When the band of the O-H stretch of OH bonded to Hf (the 2nd highest in wavenumber of 3 such; one mode per cell) at the reacting site before the step Hf-O-H* + HfCl4 → Hf-O-HfCl3* + HCl (earlier: HfCl4 binds at O-H and loses Cl as HCl, then H2O replaces the grafted group's Cl with OH, releasing HCl (three times)) on alpha-cristobalite SiO2 (101) surface carrying 4.9 × 10¹⁴ single silanols/cm² (1.6 nm² surface cell) is calculated with rev-vdW-DF2 (remark: such values missed their lab check in r2SCAN+rVV10), the harmonic vibrational wavenumber ν̃ is 3728 1/cm.
We ran r2SCAN on Si on C's site next to a vacancy of C in 4H-SiC in P63mc (4H polytype, charge +2, C1 symmetry, local vibrational mode: the highest of 2, in a phonon gap) (remark: its lab check passed, but had no case like this) and found that its ω_harm is 671 1/cm and its wavenumber ν̃ in the harmonic approximation (Si-30 replacing Si-28 on the defect's Si site) is 661 1/cm.
We ran r2SCAN on the (Ge_Si–C_i) defect complex in c-Si (charge 0, Cs symmetry, local vibrational mode: the highest of 2) and found that its ω_harm is 957 1/cm, its harmonic vibrational frequency (64-site supercell, single k-point) is 974 1/cm and its ω_harm (¹²C → ¹³C at the defect's C) is 927 1/cm.
When C on Al's site next to F on O's site in alpha-Al2O3 in R-3c (charge +2, C1 symmetry, local vibrational mode: the 2nd highest of 3) is calculated with PBEsol at r2SCAN's lattice (remark: its lab check passed, but had no case like this), the ω_harm is 1376 1/cm.